Formula & Case & Functional & Remark & lg of the Ru(0001)/H-terminated Si$_3$N$_4$ uptake rate ratio at 150 °C & lg of the Ru(0001)/H-terminated Si$_3$N$_4$ uptake rate ratio at 250 °C & lg of the Ru(0001)/H-terminated Si$_3$N$_4$ uptake rate ratio at 350 °C \\
\hline
bare Ru(0001) versus β-Si3N4(0001) with 6.0 Si-H and 6.0 NH per nm² & initial uptake of tricarbonyl(trimethylenemethane)ruthenium with no inhibitor, precursor at 10 Pa & transition-state theory on rev-vdW-DF2//r2SCAN+rVV10 (no better than guessing on published processes) & this method missed its lab check on sticking probabilities; first steps on ideal surfaces, not a film's selectivity; this approach missed its lab check on selectivity; uptake on H-terminated Si3N4 is rough; uptake on Ru(0001) may be too high & 20.8 & 17.9 & 15.9 \\